## Ga2Ca2Se2S3 in Pbca
r2SCAN results
magnetization M: 0.00 μB per atom

## F-43m InP(100) on P-3m1 PtS2(0001)
r2SCAN+rVV10 with HSE06 band edges results
Ev(InP) - Ev(PtS2): 0.611 eV
Ec(InP) - Ec(PtS2): 0.793 eV

## MoSi2 (110) contact to SrZnF4 (001), fit 2
r2SCAN+rVV10 with HSE06 band edges results
remark: this method failed a lab check: a barrier's change between two metals on one substrate
Schottky barrier to the conduction band: 1.37 eV
Schottky barrier to the valence band: 6.28 eV

## BaMg2As2 (0001)/AgAlS2 (110) interface
r2SCAN+rVV10 with HSE06 band edges results
Ev(BaMg2As2) - Ev(AgAlS2): 0.933 eV
Ec(BaMg2As2) - Ec(AgAlS2): -0.685 eV

## Fe3Si in Fm-3m
r2SCAN results
density ρ: 7.31 g/cm³
E_compound − E_competing phases: 15 meV per atom
cohesive energy of the solid: 4.87 eV atom⁻¹
DOS at EF: 0.69 per eV per atom
observed: density 7.25 g/cm³ (D0_3, from lattice parameters)

## MnSe (100) on GaAs (110), fit 2
r2SCAN+rVV10 results
interfacial work of separation: 0.682 J/m²
shortest interatomic distance across the interface: 2.60 angstrom
interface dipole Δ: -0.700 eV

## P63/mmc Re(10-11) on Pm-3m LaAlO3(110)
r2SCAN+rVV10 results
shortest interatomic distance across the interface: 2.01 angstrom
interface dipole Δ: 1.69 eV

## In (101) on Bi2MoO6 (110)
r2SCAN+rVV10 results
shortest interatomic distance across the interface: 2.23 angstrom
interface dipole Δ: -0.0389 eV